Task: estimate the RPBE on rescaled r2SCAN geometries result for a suspended 0.81 nm diameter [111]-oriented nanowire of cubic RhAl intermetallic (Pm-3m) (20 atoms per repeat, as Al10Rh10) (remark: not checked against measurements).
Answer: excess energy over the bulk crystal (0 K) 0.823 eV/atom and excess energy per nominal surface area (0 K) 1.96 J/m²

Q: What does ωB97M-V/SMD//B3LYP-D4 give for the aqueous cleavage of the Si-F bond of SiH(SiH3)2-F (a cluster model of silicon after a halogen's etch) by water (3 further explicit waters, in pure water, associative path) (remark: this method missed its lab check)?
A: The gas-phase electronic part of the Gibbs energy barrier at 25 °C is 78.2 kJ/mol, the continuum solvation part of the Gibbs energy barrier at 25 °C is -58.9 kJ/mol, the zero-point part of the Gibbs energy barrier at 25 °C is 4.5 kJ/mol, the thermal enthalpy part of the Gibbs energy barrier at 25 °C is -2.1 kJ/mol and the entropic (-TΔS) part of the Gibbs energy barrier at 25 °C is 47.1 kJ/mol.

Q: What does r2SCAN meta-GGA give for an In atom (bonded to 6 O at 2.10 to 2.51 Å) in low-density a-InGaZnO4 (ρ = 5.24 g/cm³) (defect-free, quenched sample 2) (remark: such values missed their lab check, which had only other elements; a learned potential made the glass)?
A: The quadrupole coupling C_Q of ¹¹⁵In is 177 MHz and the field-gradient asymmetry η is 0.76.

Task: estimate the PBEsol on r2SCAN geometries result for a recoiling O atom in MgO (Fm-3m) (bonded to 6 Mg, 184-atom cell at 0 K, kicked along [0.2 -0.44 1], 26° from pointing at a bonded neighbour, on a line that passes 0.8 Å from the Mg atom 4.6 Å ahead, one trajectory after a recoil of 42.8 eV) (remark: not checked against measurements).
Answer: energy stored in the relaxed damage 9.31 eV

Task: estimate the r2SCAN ΔSCF on r2SCAN+rVV10 geometries result for a P atom (bonded to 3 H, and to Al of the surface) of intact adsorbed PH3 on clean α-Al2O3(0001) surface (coverage 0.73 per nm²) (remark: its lab check passed, but had no case like this).
Answer: core-level P 2p3/2 binding energy (from the vacuum level of the adsorbate-free surface, calibrated to one measured line) 137.76 eV

Task: estimate the r2SCAN meta-GGA result for the c-type screw dislocation threading along [0001] in hexagonal aluminum nitride AlN (P6_3mc) (Burgers vector [0001], line along [0001], core structure: double 6 ring, with bonds between like atoms, dipole array with cores 19 Å apart) (remark: the same calculation in HSE06 missed its lab check).
Answer: highest filled level above the bulk valence band (with a bulk gap of 4.91 eV) 2.75 eV and lowest empty level above the bulk valence band (with a bulk gap of 4.91 eV) 4.59 eV

Q: What does r2SCAN with HSE06 band edges give for interstitial B (B_i) in orthorhombic hafnium oxide HfO2 (Pca2_1) (remark: a lower state may be missing; such peaks were too low in GaN)?
A: The emission peak if radiative (hole capture at charge +1) is 2.28 eV.

Task: estimate the DFT (PBEsol) result for polar orthorhombic (Pca21) Hf0.5Zr0.5O2 with Al on 6.25% of the cation sites, Ga on 6.25% of the cation sites and compensating vacancies on 3.12% of the O sites (stress-free, one quasi-random Hf14Zr14Al2Ga2O62 cell, single domain, axis 1 the long one and 3 along the polarization as counted from fluorite) (remark: not checked against measurements; the polar phase is strongly distorted).
Answer: piezoelectric constant d33 -2.6 pm/V, piezoelectric constant d31 -2.4 pm/V, piezoelectric constant d32 -2.1 pm/V, piezoelectric constant d15 -2.9 pm/V, piezoelectric constant d24 12.2 pm/V and piezoelectric constant d33,f of a clamped film (along c) -4.02 pm/V

Q: What does transition-state theory on r2SCAN+rVV10 give for the reaction SiH4(g) → SiH3* + H* (dissociative adsorption) at the two atoms of one dimer (bare Si and bare Si) on clean strained Si(001)-(2×1), ε∥ = +3.0% (2.51 nm² cell) (remark: this method missed its lab check on barriers)?
A: The log10 of the rate of crossing the barrier in s⁻¹ (from the gas at 1 Torr, per free site, 400 °C) is 4.1, the log10 of the rate of crossing the barrier in s⁻¹ (from the gas at 1 Torr, per free site, 600 °C) is 3.9, the log10 of the rate of crossing the barrier in s⁻¹ (from the gas at 1 Torr, per free site, 800 °C) is 3.8, the log10 of the rate of crossing the barrier in s⁻¹ (from the gas at 1 Torr, per free site, 1000 °C) is 3.7, the log10 of the rate constant of crossing the barrier in s⁻¹ (from the adsorbed state, 400 °C) is 10.9 and the log10 of the rate constant of crossing the barrier in s⁻¹ (from the adsorbed state, 600 °C) is 11.1.

Task: estimate the rev-vdW-DF2 result for CH3NHCH(a) → CH3NHC(a) + H(a) on the W(110) facet.
Answer: C-H distance in the transition state (breaking bond) 1.59 Å, magnitude of the transition state's imaginary frequency (rigid slab) 859 cm-1, net Bader charge on the adsorbate in the transition state -0.91 e and zero-point correction to the forward barrier -0.11 eV

Q: What does scalar-relativistic r2SCAN give for an isolated pair of neutral Cu atoms (lowest electronic state found, spin-unrestricted)?
A: The net number of unpaired spins (0.6 Å apart) is 0.00, the net number of unpaired spins (0.7 Å apart) is 2, the net number of unpaired spins (0.8 Å apart) is 4, the net number of unpaired spins (0.9 Å apart) is 2, the net number of unpaired spins (1 Å apart) is 2 and the net number of unpaired spins (1.3 Å apart) is 0.00.

Q: What does rev-vdW-DF2 give for splitting of Al(CH3)Cl* into co-products AlCl* and CH3* on the (321) face of molybdenum?
A: The Al-C distance in the transition state (breaking bond) is 2.30 Å, the magnitude of the transition state's imaginary frequency (rigid slab) is 138 cm-1, the net Bader charge on the adsorbate in the transition state is -0.14 e and the zero-point correction to the forward barrier is -0.03 eV.